crystal; symmetry; functional; result; expt.
Zn2AsCl; No. 122; r2SCAN+rVV10; "shear modulus 14 GPa; Young's modulus 37 GPa"; -
lead sesquioxide (Pb2O3); No. 14; DFT-HSE06; "calculated least direct gap 2.27 eV; density 9.84 g/cm³; energy above competing phases 28 meV/atom"; density 10.05 g/cm³ (monoclinic)
kesterite Ag2ZnGeS4; I-4; strained cells' levels (r2SCAN, without spin-orbit coupling); electrons' deformation potential 5.5 eV; -
Zn2AuAlTe4; I-42m; DFT-r2SCAN; bulk modulus 52 GPa; -
Ge2ON2; No. 176; DFT-r2SCAN; formation energy -0.6 eV/atom; -
Pr-Th-Os-Tl compound Pr22ThOs7Tl4; No. 36; DFT-r2SCAN; "density 9.09 g/cm³; energy above competing phases 20 meV/atom; states at Fermi level 0.86 per eV per atom"; -
ordered La2Sn1.5Ge0.5O7; No. 166; DFT-HSE06; calculated band gap 4.3 eV; -
YSb3Se6; No. 31; DFT-r2SCAN; formation energy -0.7 eV/atom; -